DFT results

| compound | case | method | remark | total electron-impact ionization cross section at 200 eV [Å²] | total electron-impact ionization cross section at 500 eV [Å²] | total electron-impact ionization cross section at 1000 eV [Å²] |
|---|---|---|---|---|---|---|
| gaseous c-C3F6 | name: hexafluorocyclopropane | binary-encounter-Bethe (BEB) theory on Hartree-Fock orbitals with an ωB97M-V threshold | not checked against measurements | 9.04 | 6.12 | 3.93 |
| gaseous CH2F2 | name: difluoromethane | binary-encounter-Bethe (BEB) theory on Hartree-Fock orbitals with an ωB97M-V threshold | not checked against measurements; its ionization threshold is unsure | 3.88 | 2.55 | 1.62 |
| gaseous MoOF4 | name: tetrafluorooxomolybdenum | binary-encounter-Bethe (BEB) theory on Hartree-Fock orbitals with an ωB97M-V threshold | not checked against measurements; Hartree-Fock's electronic state may differ from DFT's | 7.55 | 5.11 | 3.28 |
| gaseous Ta(CF3)F4 | name: tetrafluoro(trifluoromethyl)tantalum | binary-encounter-Bethe (BEB) theory on Hartree-Fock orbitals with an ωB97M-V threshold | not checked against measurements; Hartree-Fock's electronic state may differ from DFT's | 10.1 | 6.92 | 4.46 |
| gaseous ZrF3Cl | name: chlorotrifluorozirconium | binary-encounter-Bethe (BEB) theory on Hartree-Fock orbitals with an ωB97M-V threshold | not checked against measurements; Hartree-Fock's electronic state may differ from DFT's | 7.75 | 4.96 | 3.12 |
| gaseous GaF3 | name: gallium trifluoride | binary-encounter-Bethe (BEB) theory on Hartree-Fock orbitals with an ωB97M-V threshold | not checked against measurements; its ionization threshold is unsure | 5.16 | 3.63 | 2.40 |
| gaseous InF3(OMe2) | name: (dimethyl ether)trifluoroindium | binary-encounter-Bethe (BEB) theory on Hartree-Fock orbitals with an ωB97M-V threshold | not checked against measurements | 11.3 | 7.38 | 4.68 |
| gaseous ReO3Cl | name: chlorotrioxorhenium | binary-encounter-Bethe (BEB) theory on Hartree-Fock orbitals with an ωB97M-V threshold | not checked against measurements; Hartree-Fock's electronic state may differ from DFT's | 8.47 | 5.30 | 3.30 |
| gaseous AlHFCl | name: chlorofluorohydridoaluminium | binary-encounter-Bethe (BEB) theory on Hartree-Fock orbitals with an ωB97M-V threshold | not checked against measurements | 5.28 | 3.14 | 1.91 |
| gaseous SnCl2(OH)2 | name: dichlorodihydroxotin | binary-encounter-Bethe (BEB) theory on Hartree-Fock orbitals with an ωB97M-V threshold | not checked against measurements | 9.52 | 5.66 | 3.45 |
| gaseous GeF2(OH)2 | name: difluorodihydroxygermane | binary-encounter-Bethe (BEB) theory on Hartree-Fock orbitals with an ωB97M-V threshold | not checked against measurements | 6.68 | 4.34 | 2.74 |
| gaseous AlF3(NCMe) | name: (acetonitrile)trifluoroaluminium | binary-encounter-Bethe (BEB) theory on Hartree-Fock orbitals with an ωB97M-V threshold | not checked against measurements; its ionization threshold is unsure | 9.13 | 5.82 | 3.65 |